Simulation summary

| Crystal | Symmetry | System | Theory | Remark | Maximum site-projected spin moment [μB] |
|---|---|---|---|---|---|
| ordered Ga0.5Al0.5Cl2 | P21/c | S_Cl (site 2 of 4), 1 of 16 replaced | HSE | doubtful: the result may have an error that comes from the set-up or the analysis | 0.276 |